Relaxed structures from a DFT study of the etch step *Sr + *OH + HCl(g) + H2O(g) → *Sr-Cl + H2O(g) + H2O(g) (HCl turning OH into H2O, with H2O as the proton's relay, with its Cl going to Sr) on hydroxylated tetragonal SrTiO3(001), SrO-ended, with 3.3 OH that bridge two Sr and 3.3 lattice OH per nm²

They can include metastable forms and reference structures, such as a clean host or a free molecule. Learned potentials proposed many of the starting structures, and made any amorphous part.

A slab (ClH15O63Sr24Ti16), relaxed in r2SCAN+rVV10 with the first 52 atoms held:
119
Lattice="11.0046 0 0 0 11.0046 0 0 0 30" pbc="T T F"
H 7.202 3.811 6.001
H 1.052 4.454 6.002
H 1.699 9.312 6
H 6.559 9.95 6.001
O 7.132 3.881 6.954
O 1.125 4.382 6.954
O 1.627 9.383 6.953
O 6.628 9.88 6.954
H 2.567 8.441 7.75
H 5.689 10.823 7.749
H 8.071 2.937 7.75
H 0.185 5.322 7.752
O 5.189 0.32 8.47
O 8.568 2.433 8.471
O 10.689 5.822 8.472
O 3.065 7.939 8.47
Sr 2.659 0.046 8.571
O 10.838 0.168 8.592
O 2.918 2.586 8.591
Sr 0.096 2.71 8.569
Sr 5.461 2.849 8.569
Sr 2.797 5.41 8.571
Sr 8.16 5.549 8.572
O 5.336 5.67 8.591
O 8.421 8.091 8.593
Sr 5.598 8.211 8.57
Sr 10.963 8.352 8.569
Sr 8.299 10.91 8.571
O 6.912 4.096 10.231
O 1.341 4.164 10.23
O 1.41 9.598 10.231
O 6.843 9.667 10.232
Ti 10.989 0.018 10.427
O 6.875 1.38 10.446
Ti 2.769 2.735 10.428
O 9.629 4.127 10.438
Ti 5.487 5.519 10.428
O 1.373 6.882 10.445
Ti 8.273 8.237 10.431
O 4.128 9.629 10.438
Ti 5.491 0.014 10.511
O 1.373 1.379 10.488
Ti 8.268 2.739 10.513
O 4.128 4.127 10.488
Ti 10.993 5.516 10.512
O 6.875 6.882 10.488
Ti 2.765 8.243 10.513
O 9.63 9.63 10.49
O 4.135 1.363 10.721
O 9.615 1.387 10.722
O 4.112 6.889 10.72
O 9.636 6.866 10.723
Sr 2.699 0.039 12.435
Sr 0.051 2.717 12.433
Sr 5.465 2.803 12.434
O 2.597 2.906 12.431
O 8.099 2.903 12.431
O 5.66 5.348 12.43
O 0.148 5.351 12.429
Sr 2.784 5.451 12.434
Sr 8.204 5.539 12.435
Sr 5.553 8.211 12.429
Sr 10.968 8.304 12.433
O 2.606 8.415 12.431
O 8.091 8.417 12.431
O 0.158 10.851 12.431
O 5.654 10.851 12.438
Sr 8.296 10.954 12.43
O 9.615 1.387 14.144
O 4.119 6.896 14.142
O 9.637 6.872 14.141
O 4.142 1.363 14.158
Ti 5.494 0.004 14.339
Ti 10.995 0.016 14.43
O 1.377 1.379 14.369
O 6.878 1.377 14.435
Ti 2.768 2.736 14.436
Ti 8.267 2.742 14.353
O 4.126 4.128 14.367
O 9.628 4.132 14.415
Ti 5.487 5.512 14.431
Ti 10.986 5.516 14.352
O 1.375 6.882 14.406
O 6.874 6.882 14.376
Ti 2.755 8.236 14.352
Ti 8.269 8.24 14.44
O 4.13 9.633 14.44
O 9.628 9.636 14.374
O 6.911 4.097 14.632
O 1.34 4.165 14.629
O 1.409 9.599 14.632
O 6.843 9.668 14.644
Sr 2.65 0.05 16.305
O 10.843 0.173 16.269
O 2.913 2.594 16.273
Sr 0.1 2.712 16.303
Sr 5.457 2.856 16.305
Sr 2.789 5.402 16.305
Sr 8.154 5.555 16.313
O 5.328 5.664 16.268
O 8.412 8.101 16.272
Sr 5.56 8.179 16.27
Sr 10.956 8.359 16.315
Sr 8.325 10.943 16.275
O 5.19 0.32 16.418
O 8.577 2.451 16.385
O 10.69 5.827 16.384
O 3.049 7.927 16.383
H 8.069 2.946 17.111
H 0.18 5.324 17.111
H 2.56 8.44 17.11
H 5.616 10.889 17.186
O 7.137 3.873 17.896
O 1.11 4.387 17.904
O 1.641 9.376 17.896
Cl 6.689 9.799 18.515
H 7.194 3.785 18.848
H 1.728 9.316 18.849
H 1.045 4.454 18.858
